Calculated properties

Within GGA-PBEsol, CdHgZn8Se6Te4 (C2) is found to have a calculated VBM–CBM gap of 0.57 eV.
Within GGA-PBEsol, the (110) surface of InGa2Al2N5 (I4mm) (film thickness 6.4 Å) is found to have a calculated VBM–CBM gap of 0.18 eV.
Within HSE, a (001) film of Au2SnBi (about 8 Å thick ({10-10} on the underlying hexagonal axes)) is found to have a calculated VBM–CBM gap of 0.00 eV.
The (101) surface of TiNiCu2 (P4/nmm) (film thickness 8.8 Å) was studied in HSE, where its calculated VBM–CBM gap equals 0.00 eV.
When bulk CdO (rocksalt, Fm-3m) is measured, the band gap is 0.84 eV (300 K, indirect). The (11-20) surface of wurtzite cadmium monoxide (P63mc) (film thickness 9.1 Å) was studied in HSEsol, where its calculated VBM–CBM gap equals 1.70 eV.
Within vdW-DF3-opt1, the (110) surface of TiNi2Cu (P4/mmm) (film thickness 4.3 Å) is found to have a calculated VBM–CBM gap of 0.00 eV.
Within r²SCAN, the (100) surface of FePtPdNi (I-4m2) (film thickness 3.8 Å) is found to have a calculated VBM–CBM gap of 0.00 eV.
Within rVV10, L1₂-ordered Pd3Ag is found to have a calculated VBM–CBM gap of 0.00 eV.